Calculated properties

r2SCAN run on InP (F-43m) with Te on 6.25% of the P sites (1.2×10²¹ cm⁻³), periodic array of neutral dopants, at the undoped r2SCAN+rVV10 lattice, no spin-orbit coupling (remark: not checked against measurements) finished: electron–dopant coupling strength (RMS matrix element × cell volume, Δk = 1.07 Å⁻¹, 0.81 eV from the CB edge) = 16 eV Å³
r2SCAN run on heavily doped GaAs (F-43m) with 3.12% substitution of Ga by Si ([Si] = 6.9×10²⁰ cm⁻³), non-SOC calculation, ordered array of neutral impurities, host at its undoped r2SCAN lattice constants (remark: not checked against measurements) finished: electron–dopant coupling strength (RMS matrix element × cell volume, Δk = 0.96 Å⁻¹, 0.42 eV from the CB edge) = 70 eV Å³
r2SCAN run on As-substituted 4H-SiC (P63mc, dopant concentration 3.8×10²⁰ cm⁻³, 0.781% of C positions), periodic neutral impurity centers of 3m symmetry, hexagonal site with a first shell of 4 Si, pristine r2SCAN lattice vectors, non-SOC calculation (remark: not checked against measurements; another form is close in energy, and other methods may prefer it) finished: electron–dopant coupling strength (RMS matrix element × cell volume, Δk = 1.18 Å⁻¹, 0.00 eV from the CB edge) = 130 eV Å³
TASK on r²SCAN geometries run on 4H-SiC (space group P6₃mc) in which Sn replaces 6.25% of the Si atoms (3.0×10²¹ cm⁻³), periodic neutral impurity centers of 3m symmetry, hexagonal site with a first shell of 4 C, pristine r2SCAN lattice vectors, non-SOC calculation (remark: not checked against measurements; another form is close in energy, and other methods may prefer it) finished: electron–dopant coupling strength (RMS matrix element × cell volume, Δk = 1.18 Å⁻¹, 0.00 eV from the CB edge) = 21 eV Å³
LAK on r²SCAN geometries run on Sb-doped Si3Ge (P-4m2, 1.5×10²¹ cm⁻³, 12.5% of Ge sites substituted), chemically ordered alloy, periodic neutral impurities, r2SCAN lattice of the undoped host, spin-orbit coupling neglected (remark: not checked against measurements) finished: electron–dopant coupling strength (RMS matrix element × cell volume, Δk = 1.14 Å⁻¹, 0.20 eV from the CB edge) = 55 eV Å³
r2SCAN run on 3C-SiC:As (F-43m, [As] = 3.0×10²¹ cm⁻³, 6.25% of C sites), non-SOC calculation, ordered array of neutral impurities, host at its undoped r2SCAN lattice constants (remark: not checked against measurements) finished: electron–dopant coupling strength (RMS matrix element × cell volume, Δk = 1.44 Å⁻¹, 0.00 eV from the CB edge) = 94 eV Å³
HSE06 on r²SCAN geometries run on Hf-substituted InGaZnO4 (R3m, 25% of the Ga sublattice, 3.1×10²¹ cm⁻³), layered Ga/Zn ordering, periodically repeated neutral impurities, r2SCAN lattice of the pure host crystal, spin-orbit coupling not included (remark: not checked against measurements) finished: electron–dopant coupling strength (RMS matrix element × cell volume, Δk = 1.12 Å⁻¹, 2.69 eV from the CB edge) = 62 eV Å³
r²SCAN on r²SCAN+rVV10 geometries run on Re-doped 2H-MoSe2 (P63/mmc) with 2% of Mo sites substituted (3.2×10²⁰ cm⁻³), bulk layered material, ordered neutral dopants, lattice constants fixed at pristine r2SCAN+rVV10 values, SOC neglected (remark: not checked against measurements) finished: electron–dopant coupling strength (RMS matrix element × cell volume, Δk = 0.76 Å⁻¹, 0.00 eV from the CB edge) = 28 eV Å³
TASK on r²SCAN geometries run on P-substituted 4H-SiC (P63mc, dopant concentration 3.8×10²⁰ cm⁻³, 0.781% of Si positions), periodically repeated neutral dopants, k site coordinated by 4 C, r2SCAN lattice constants of the pristine host, site symmetry 3m, no SOC (remark: not checked against measurements; another form is close in energy, and other methods may prefer it) finished: electron–dopant coupling strength (RMS matrix element × cell volume, Δk = 1.18 Å⁻¹, 0.00 eV from the CB edge) = 22 eV Å³
LAK on r²SCAN geometries run on monoclinic β-Ga2O3 (C2/m) with 4.17% of the Ga atoms replaced by Mo (1.6×10²¹ cm⁻³), dopants: neutral and periodic, site neighbors: 6 O, lattice: undoped r2SCAN, SOC: off (remark: not checked against measurements) finished: electron–dopant coupling strength (RMS matrix element × cell volume, Δk = 0.67 Å⁻¹, 1.21 eV from the CB edge) = 48 eV Å³
TASK on r²SCAN geometries run on heavily doped SiGe (F-43m) with 0.926% substitution of Ge by Sn ([Sn] = 2.2×10²⁰ cm⁻³), chemically ordered alloy, periodic neutral impurities, r2SCAN lattice of the undoped host, spin-orbit coupling neglected (remark: not checked against measurements) finished: electron–dopant coupling strength (RMS matrix element × cell volume, Δk = 0.38 Å⁻¹, 0.00 eV from the CB edge) = 22 eV Å³
HSE06 on r²SCAN geometries run on H-substituted beta-Ga2O3 (C2/m, O-site fraction 1.67%, dopant concentration 9.5×10²⁰ cm⁻³), neutral dopants periodically arranged on Cs sites adjoining 3 Ga (including 1 tetrahedral), undoped lattice constants from r2SCAN, SOC omitted (remark: not checked against measurements; another form is close in energy, and other methods may prefer it) finished: electron–dopant coupling strength (RMS matrix element × cell volume, Δk = 0.67 Å⁻¹, 1.19 eV from the CB edge) = 110 eV Å³